Computed values

formula & symmetry & system & method & remark & result \\
\hline
clean GaAs(111)B-2×2 & - & reaction GaCl3(g) → GaCl2* + Cl* (dissociative adsorption) at two atoms of one trimer (bare As and bare As), 1.66 nm² cell & r2SCAN+rVV10 & - & difference in zero-point energy between the transition state and the adsorbed state -0.02 eV; difference in zero-point energy between the transition state and the separated reactants -0.01 eV; zero-point correction to E$_{ads}$ before reaction 0.02 eV; change in the product's energy relative to the separated reactants on including ZPE 0.01 eV \\
pristine MgO(100) & - & C atom (bonded to O and 2 C, and to O of the surface) of intact adsorbed hexafluoroacetylacetone (enol), at a coverage of 0.71/nm² & r2SCAN ΔSCF on r2SCAN+rVV10 geometries & its lab check passed, but had no case like this; at best metastable, as a reacted form is lower; a bond of the surface opens & C 1s core ionization energy (relative to the vacuum level of the surface with no adsorbate, calibrated using one experimental peak) 293.10 eV \\
pristine (10$\bar{1}$0) surface of wurtzite ZnO & - & ordered monolayer of the phosphonic acid C11H25O3P (R-PO(OH)2 → RPO3H* + H*, R = undecyl, H* on a surface anion), 2-molecule cell, 3.98 molecules/nm² & optB88-vdW on rev-vdW-DF2 geometries & not checked against measurements; a proton has passed between the heads, so the equation gives their average form & per-molecule reaction energy ΔE$_r$ (from the uncoated surface and gaseous reactant, ΔE$_r$ < 0 favorable) -4.20 eV \\
ZrBr$_4$(g) + 2 SiCl$_4$(g) + 6 H$_2$(g) → ZrSi$_2$(s) + 4 HBr(g) + 8 HCl(g) & - & - & r2SCAN+rVV10//rev-vdW-DF2 & this method missed its lab check, putting depositions too far uphill & ΔE$_{elec}$ of reaction 10.14 eV; Gibbs reaction energy at 200 °C, all gases at 1 bar each 7.85 eV; Gibbs reaction energy at 300 °C, all gases at 1 bar each 7.38 eV; Gibbs reaction energy at 400 °C, all gases at 1 bar each 6.91 eV \\
surface step Al(CH$_3$CH(CH$_2$)CH$_3$)2(CH$_2$CHCH$_2$)* → Al(CH$_3$CH(CH$_2$)CH$_3$)2* + CH$_2$CHCH$_2$*, Ni$_2$Al$_3$(10$\bar{1}$1), Al termination & - & - & RPBE//rev-vdW-DF2 & this method puts whole depositions too far uphill & surface reaction energy ΔE, each adsorbate in its own cell -0.64 eV \\
reaction Rh(CH2CHCHCH2)(Cp)* → Rh(CH2CHCHCH)(Cp)* + H* on Rh(100) & - & - & optB88-vdW//rev-vdW-DF2 & the same calculation in rev-vdW-DF2 missed its lab check; an adsorbate's ring lies on the surface, and has nearly left its metal; it probably has a faster way to split & activation barrier relative to the adsorbed reactant 0.72 eV \\
Ge & Fd$\bar{3}$m & ordered alloy with Bi substituting for 1 of 16 Ge atoms, F$\bar{4}$3m Ge$_{15}$Bi cell, zero net charge, [111] tensile loading, transverse and shear stresses relaxed & PBEsol & - & true tensile stress at 15% strain 10.5 GPa; true tensile stress at 17.5% strain 10.9 GPa; true tensile stress at 20% strain 10.5 GPa \\
Ga(OH)$_2$(H$_2$O)–AsH$_2$ + H2O (aqueous Ga–As cleavage, GaAs cluster model) & - & model with 4 extra explicit waters, bond hydrolysis in pure water & ωB97M-V/SMD//B3LYP-D4 & this method missed its lab check; includes the metal's uptake of water; the metal may hold too few waters & electronic energy of the intermediate relative to the separated reactants (with the bond whole and no new group other than water on the metal) -41.1 kJ/mol \\
(11$\bar{2}$0) face of 4H-SiC, initially bare, after uptake of 18.6 H per square nanometre & - & removal of one surface atom as SiH4(g), in-plane supercell area: 1.07 nm2 & r2SCAN+rVV10 & not checked against measurements; a rebuilt layer, which a real surface needn't reach; an upper bound & ΔE$_{rem}$ (minimum over sites found, any ligands supplied by the surface) 3.15 eV \\
cubic OsAl & Pm$\bar{3}$m & freestanding 0.78 nm thick membrane with (111) surface orientation, made, 9 atomic layers, Al-terminated on both sides, T = 300 K, transport along [1$\bar{2}$1] & PBEsol on rescaled r2SCAN geometries & not checked against measurements & ballistic conductance per unit width 8.06 G₀/nm; conductance per unit cross-section in the ballistic limit 0.803 ×10¹⁵ S/m²; ballistic conductance per unit area relative to bulk 0.582; electrical conductivity normalized to the bulk value for the same constant relaxation time 0.265 \\
HCOOH* → CHOH* + O* on Ir(111) at a MeCp precoverage of 1.9 nm⁻² & - & periodic surface cell of 1.61 square nanometres & harmonic transition-state theory on r2SCAN+rVV10//rev-vdW-DF2 & the same calculation in rev-vdW-DF2 missed its lab check on clean surfaces' barriers & log10 of the forward rate constant in s⁻¹ at 200 °C 4.1; log10 of the forward rate constant in s⁻¹ at 300 °C 5.4; log10 of the forward rate constant in s⁻¹ at 400 °C 6.4; base-10 logarithm of the per-site reverse rate constant in s⁻¹ at 300 °C and unit coverages 6.6 \\
trigonal Cu$_2$Al$_3$ & P$\bar{3}$m1 & freestanding 0.43 nm thick membrane with (10$\bar{1}$0) surface orientation, made, 4 atomic layers, Al-terminated on both sides, T = 300 K, transport along [0001] & RPBE on rescaled r2SCAN geometries & not checked against measurements & ballistic conductance per unit width 4.36 G₀/nm; conductance per unit cross-section in the ballistic limit 0.779 ×10¹⁵ S/m²; ballistic conductance per unit area relative to bulk 1.27; electrical conductivity normalized to the bulk value for the same constant relaxation time 1.33 \\
amorphous Ga-Zn oxide (Ga:Zn = 1:1) & - & Zn atom (bonded to 3 O; to 4 O without the defect; 1.62 Å from the defect) at an O vacancy (charge 0; the missing O was bonded to 1 Ga and 2 Zn; nearest metals Ga at 1.5 Å, Zn at 1.6 Å, Zn at 1.8 Å, Zn at 2.9 Å and Zn at 3.8 Å) & r2SCAN & such values missed their lab check; a learned potential made the glass & ⁶⁷Zn quadrupole coupling C_Q (eQV_zz/h) 16.5 MHz; EFG tensor asymmetry 0.69 \\
MFM capacitor at V = 0 (film: Pca21 ZrO$_2$ (001), both electrodes: W (110)) & - & 8 cation planes thick, bcc W strained to fit the film, abrupt single-domain model, polarization counted from cubic fluorite, with 1/2 H added for each outermost cation at its top interface, polarized away from the top interface, planes counted from the interface that the polarization points away from & r2SCAN+rVV10 & not checked against measurements & out-of-plane component of the cation–anion relative polar displacement for cation layer 2 0.28 angstrom; out-of-plane component of the cation–anion relative polar displacement for cation layer 3 0.30 angstrom; out-of-plane component of the cation–anion relative polar displacement for cation layer 4 0.30 angstrom; out-of-plane component of the cation–anion relative polar displacement for cation layer 5 0.31 angstrom; out-of-plane component of the cation–anion relative polar displacement for cation layer 6 0.31 angstrom; out-of-plane component of the cation–anion relative polar displacement for cation layer 7 0.31 angstrom \\
zinc-blende ZnSe & F$\bar{4}$3m & $\mathrm{v_{Zn}}$, μ$_{tot}$(q = +1) = 1 μB, μ$_{tot}$(q = 0) = 0 μB & HSE06 & the same atoms are lower as another defect; such values missed their lab check & ħΩ (charge +1, +1/0 configuration coordinate) 10 meV; lattice relaxation energy in charge state 0, starting from the relaxed structure of charge state +1 0.32 eV; electron–phonon coupling strength (Huang–Rhys factor) in charge state 0, from the geometry of charge state +1 22; ħΩ (charge 0, +1/0 configuration coordinate) 13 meV; 0 K emission peak width (FWHM) for capture of a CBM electron by the +1 charge state 0.19 eV \\
gaseous CoCp(CO)(thf) & - & name: carbonyl(cyclopentadienyl)(tetrahydrofuran)cobalt & B2GP-PLYP-D3(BJ)//ωB97X-D3(BJ) & not checked against measurements; a ground state's spin is unsure; spin-contaminated & IP_vert 6.20 eV; IP_ad 5.52 eV; adiabatic EA (anion relaxes to weakly associated fragments) 0.85 eV \\
monoclinic ScAl$_7$N$_8$ & Cm & $\mathrm{K_{Al}}$, ordered compound, not a random alloy, Wyckoff site 2a, 4 × N at d$_{avg}$ = 1.91 Å & DD-RSH-CAM & a lower state may be missing & no-phonon line energy for electron trapping by the defect in charge state -1 3.24 eV; relaxation energy for electron capture in charge state -1 0.90 eV; average phonon energy for electron capture in charge state -1 74 meV; lower bound on the Huang–Rhys factor S for electron capture in charge state -1 12.2; classical ΔE$_b$ for nonradiative electron capture at charge -1 1.52 eV; luminescence band maximum for radiative capture of an electron by the defect with charge -1 2.34 eV \\
monoclinic HfO2 & P21/c & Si on Hf's site next to W on Hf's site, charge +1, spin 1/2, about C1 symmetry, nucleus: O with 1 W at 1.91 Å and 2 Hf at 2.23 to 2.28 Å, 1.91 Å from the atom with the most spin & PBEsol on HSE06 geometries & - & isotropic ¹⁷O hyperfine constant A$_{iso}$ 2.05 MHz; A$_{dip}$(¹⁷O) (A∥ = A$_{iso}$ + 2A_dip) -4.88 MHz; ¹⁷O quadrupole coupling constant 1.93 MHz; Voronoi spin population of the atom 0.029 electrons \\
V2N & P-31m & Cr migration by the vacancy mechanism, on V's site, paired with a vacancy of V & RPBE on r2SCAN geometries & not checked against measurements & solute–vacancy binding enthalpy at 0 K (positive when the pair is bound) 0.14 eV \\
amorphous Ga-Zn oxide (Ga:Zn = 1:5) & - & O atom (bonded to 4 Zn; 3.22 Å from the defect) at an O vacancy (charge +2; the missing O was bonded to 5 Zn; nearest metals Zn at 2.3 Å, Zn at 2.3 Å, Zn at 2.4 Å, Zn at 2.6 Å and Zn at 2.7 Å) & r2SCAN & such values missed their lab check; a learned potential made the glass; includes a lasting rearrangement of the glass & NQCC C_Q for ¹⁷O 1.18 MHz; EFG tensor asymmetry 0.89 \\
indiffusion of atomic hydrogen at the aluminum/ruthenium-terminated RuAl(110) surface & - & 10.5 H/nm² (8/cell), weakest-bound adatom, surface → subsurface (≤ 2.15 Å deep), most stable site of each, rest on the surface & rev-vdW-DF2 & not checked against measurements & energy barrier for the entire pathway, neglecting zero-point vibrational energy 1.00 eV; shift in activation energy due to zero-point vibrations -0.02 eV; preexponential factor A at 300 °C 9.3e+12 s⁻¹ \\
gaseous Nb(SiMe3)F4 & - & name: tetrafluoro(trimethylsilyl)niobium & ωB97X-D3(BJ) & - & q$_{Hirshfeld}$(Nb) 0.91 e; Hirshfeld group charge on the trimethylsilyl (TMS) ligand 0.08 e; lowest Hirshfeld partial charge on any F atom -0.25 e; maximum Hirshfeld atomic charge q$_{max}$(F) -0.24 e \\
a-InGaZnO (In:Ga:Zn = 1:3:2) & - & Ga atom (bonded to 4 O at 1.84 to 1.87 Å), non-defective cell, melt-quench realization 6 & LAK on r2SCAN geometries & such values missed their lab check; a learned potential made the glass & ⁷¹Ga quadrupole coupling constant (C_Q) 18.9 MHz \\
entrance-channel complex of the protolysis RhF6(g) + (CH3)2NNH2(g) → Rh(CH3N(CH3)NH)F5(g) + HF(g) & - & total spin 3/2 & ωB97X-D3(BJ) & - & distance between the H and F atoms that become bonded in the reaction 1.79 angstrom; Mayer bond order of the H–F bond formed in the reaction 0.07 \\